monoclinic MgZnGe<sub>2</sub>O<sub>6</sub> [Cm] was studied in GGA-PBE, where its electron effective mass equals 0.29 m_e.